Computed values

Q: What does r2SCAN meta-GGA give for the As-N pair (As_Si–N_O) in low quartz (silicon(IV) oxide) (remark: the host may rearrange around As_Si–N_O(-2))?
A: The pair binding energy for As_Si⁻¹ + N_O⁻¹ ⇌ (As_Si–N_O)⁻² (> 0 is attractive) is -0.46 eV.

Task: estimate the r2SCAN meta-GGA result for the (01-12) facet of 1:2 ordered perovskite barium magnesium niobium oxide (half a plane of O termination above BaNbO, from the bulk band edges).
Answer: ionization energy 5.70 eV